Simulation summary

PBEsol run on Ga3P2As (Cc) finished: volume = 20.9 Å³/atom
PBEsol run on MgPbS2 (C2/m) finished: volume = 21.6 Å³/atom
MEAM (force field) run on CoCu2 (I4/mmm) finished: volume = 11.7 Å³/atom
PET-OMat-S (machine-learned potential) run on Hf2ZrNi4Ge2Si2 (Imm2) finished: volume = 14.6 Å³/atom